{"compound": "TiRuCu4", "space_group": "F-43m", "system": "on the lattice of TiAgCu4", "method": "r²SCAN", "mean NN distance [Å]": 2.545, "average nearest-neighbor distance at the 16-coordinate Ru site [Å]": 2.854}
{"compound": "SiTe2", "space_group": "I-42d", "system": "+1.6% uniaxial strain along [001], other dimensions held", "method": "r²SCAN", "mean NN distance [Å]": 2.532, "shortest center-to-vertex distance in the Si coordination polyhedron [Å]": 2.532, "d_max from Si to its first coordination shell [Å]": 2.532}
{"compound": "BaRhGa", "space_group": "P4/nmm", "system": "on the lattice of SrRhGa", "method": "PBEsol", "mean NN distance [Å]": 2.728, "average nearest-neighbor distance at the 9-coordinate Ba site [Å]": 3.279}
{"compound": "RbNaZnS₂", "space_group": "No. 15", "system": "sheared by +3.6% between the [010] and [100] axes", "method": "r²SCAN", "mean NN distance [Å]": 2.616, "shortest center-to-vertex distance in the Na coordination polyhedron [Å]": 2.695, "d_max from Na to its first coordination shell [Å]": 2.747}
{"compound": "magnesium indate", "space_group": "No. 227", "system": "in the unit cell of CdIn₂O₄", "method": "r²SCAN", "mean NN distance [Å]": 2.150, "average nearest-neighbor distance at the 4-coordinate Mg site [Å]": 2.119}
{"compound": "LaPd₂GeSi", "space_group": "No. 107", "system": "in the unit cell of LaCu₂GeSi", "method": "r²SCAN", "mean NN distance [Å]": 2.559, "average nearest-neighbor distance at the 4-coordinate Pd site [Å]": 2.470}
{"compound": "rutile zinc difluoride", "method": "PBEsol", "remark": "doubtful", "mean NN distance [Å]": 2.028}
{"compound": "TlNaCu₂Se₂", "space_group": "No. 164", "system": "in the unit cell of KNaCu₂Se₂", "method": "r²SCAN", "mean NN distance [Å]": 2.663, "average nearest-neighbor distance at the 12-coordinate Tl site [Å]": 3.376}
{"compound": "MnNiIrPt", "space_group": "No. 47", "system": "in the unit cell of VNiIrPt", "method": "r²SCAN", "mean NN distance [Å]": 2.607, "average nearest-neighbor distance at the 12-coordinate Mn site [Å]": 2.658}
{"compound": "trigonal BaSi2", "space_group": "P-3m1", "system": "+2.4% uniaxial strain along [0001], other dimensions held", "method": "r²SCAN", "mean NN distance [Å]": 2.751, "shortest center-to-vertex distance in the Ba coordination polyhedron [Å]": 3.344, "d_max from Ba to its first coordination shell [Å]": 3.344}
{"compound": "Rb₂NaAlF₆", "space_group": "No. 225", "system": "in the unit cell of K₂NaAlF₆", "method": "r²SCAN", "mean NN distance [Å]": 2.061, "average nearest-neighbor distance at the 12-coordinate Rb site [Å]": 2.860}
{"compound": "lithium fluorosilicate", "space_group": "No. 162", "system": "in the unit cell of Li₂TiF₆", "method": "r²SCAN", "mean NN distance [Å]": 1.804, "average nearest-neighbor distance at the 6-coordinate Si site [Å]": 1.712}